At the r2SCAN level, monoclinic KBaAu2H6 in #15 shows a main component V_zz of the EFG tensor at K of 2.95 ×10²¹ V/m², a potassium electric field gradient (EFG) asymmetry parameter of 0.55, a magnitude of C_Q(K) of 4.30 MHz, a position of the highest-frequency peak in the potassium NQR spectrum of 2.26 MHz, a main component V_zz of the EFG tensor at Ba of -3.06 ×10²¹ V/m² and a barium electric field gradient (EFG) asymmetry parameter of 0.57.

According to r2SCAN, orthorhombic Ta3NiB7 in #63 has a main component V_zz of the EFG tensor at Ni of -1.45 ×10²¹ V/m², a nickel electric field gradient (EFG) asymmetry parameter of 0.39, a magnitude of C_Q(Ni) of 5.67 MHz and a position of the highest-frequency peak in the nickel NQR spectrum of 2.91 MHz.

According to r2SCAN, monoclinic Zr2NiGeSi in #12 has a main component V_zz of the EFG tensor at Ni of 2.20 ×10²¹ V/m², a nickel electric field gradient (EFG) asymmetry parameter of 0.46, a magnitude of C_Q(Ni) of 8.61 MHz, a position of the highest-frequency peak in the nickel NQR spectrum of 4.45 MHz, a main component V_zz of the EFG tensor at Ge of 8.37 ×10²¹ V/m² and a germanium electric field gradient (EFG) asymmetry parameter of 0.29.

According to r2SCAN, orthorhombic Ca2AlF7 in #62 has a main component V_zz of the EFG tensor at Al of -0.51 ×10²¹ V/m², an aluminum electric field gradient (EFG) asymmetry parameter of 0.94, a magnitude of C_Q(Al) of 1.81 MHz and a position of the highest-frequency peak in the aluminum NQR spectrum of 0.483 MHz.

According to r2SCAN+rVV10, trigonal Rb3SrCa2Cl9 in #164 has a main component V_zz of the EFG tensor at Sr of -1.30 ×10²¹ V/m², a strontium electric field gradient (EFG) asymmetry parameter of 0.00, a magnitude of C_Q(Sr) of 9.58 MHz, a position of the highest-frequency peak in the strontium NQR spectrum of 1.60 MHz, a main component V_zz of the EFG tensor at Ca of 0.115 ×10²¹ V/m² and a calcium electric field gradient (EFG) asymmetry parameter of 0.00.

According to r2SCAN+rVV10, tetragonal SrLa2InO in #123 has a main component V_zz of the EFG tensor at O of 0.78 ×10²¹ V/m², an oxygen electric field gradient (EFG) asymmetry parameter of 0.00, a magnitude of C_Q(O) of 0.483 MHz and a position of the highest-frequency peak in the oxygen NQR spectrum of 0.145 MHz.

At the r2SCAN level, tetragonal Li2Mg2IrAuIn2 in #115 shows a main component V_zz of the EFG tensor at Mg of -0.93 ×10²¹ V/m², a magnesium electric field gradient (EFG) asymmetry parameter of 0.71, a magnitude of C_Q(Mg) of 4.49 MHz, a position of the highest-frequency peak in the magnesium NQR spectrum of 1.25 MHz, a main component V_zz of the EFG tensor at In of -8.11 ×10²¹ V/m² and an indium electric field gradient (EFG) asymmetry parameter of 0.69.

At the r2SCAN+rVV10 level, hexagonal LaYH2I4 in #187 shows a main component V_zz of the EFG tensor at La of 5.74 ×10²¹ V/m², a lanthanum electric field gradient (EFG) asymmetry parameter of 0.00, a magnitude of C_Q(La) of 28.6 MHz, a position of the highest-frequency peak in the lanthanum NQR spectrum of 6.13 MHz, a main component V_zz of the EFG tensor at Y of 2.66 ×10²¹ V/m² and an yttrium electric field gradient (EFG) asymmetry parameter of 0.00.